compound; space group; case; theory; remark; result
the aqueous oxidation of the Ge-H bond of GeH(GeH3)2-H (a cluster model of germanium) by H2O2 with HF; -; 3 further explicit waters, etchant at 1 mol/L, its parts already together, one-step oxidation; r2SCAN-D4/SMD//B3LYP-D4; "this method missed its lab check; the change with temperature is unreliable; B3LYP-D4 and ωB97M-V disagree, so the saddle may be misplaced; ωB97M-V's barriers for Ge and SiGe are far above those from measured etch rates"; per-bond log10 TST rate (rate in s⁻¹) for 1 M preassociated etchant at T = 80 °C -0.4
gas-phase dissociative ionization e⁻ + Cu(NH2)(acac) → Cu(acac)⁺ + NH2 + 2 e⁻; -; acac: acetylacetonato; r2SCAN-D4//ωB97X-D3(BJ); not checked against measurements; thermochemical onset at 0 K 10.00 eV
180° DW on (31-40) in wurtzite-type GaN; -; array of kinks spaced 3.5 cells apart on an IDB*, wall moves as the kinks move, +1% equibiaxial strain in the (0001) plane; r2SCAN; not checked against measurements; "E_DW 337.8 mJ/m²; energy barrier for domain-wall motion by one step, per unit area 141.7 mJ/m²; ΔP across the domain wall 259.6 μC/cm²"
rhombohedral ZnInGaO4; R3m, rhombohedral; beryllium substituting for zinc (BeZn), ordered approximant, 1×10²⁶ neutral defects/m³; HSE06 (partly with r2SCAN force constants) + T-matrix and Boltzmann transport; "the same calculation in r2SCAN missed its lab check; the real, disordered material conducts heat much less well"; "300 K lattice thermal conductivity k_⊥c 25.2 W m⁻¹ K⁻¹; c-axis lattice thermal conductivity κ_L at 300 K 18.5 W m⁻¹ K⁻¹"